First-principles data

We ran HISS on an yttrium substitutional on hafnium (Y_Hf) in ferroelectric orthorhombic HfO2 (total spin moment of 2 μB in the +1 charge state and 1 μB in the 0 charge state) (remark: the same atoms are lower as another defect; such values missed their lab check) and found that its Franck–Condon relaxation energy in charge state +1 after a vertical transition from charge state 0 is 1.27 eV, its SHR in charge state +1, from the geometry of charge state 0 is 39, its effective mode energy in charge state +1, one-dimensional +1/0 configuration coordinate is 28 meV, its Franck–Condon relaxation energy in charge state 0 after a vertical transition from charge state +1 is 1.44 eV, its SHR in charge state 0, from the geometry of charge state +1 is 42 and its effective mode energy in charge state 0, one-dimensional +1/0 configuration coordinate is 30 meV.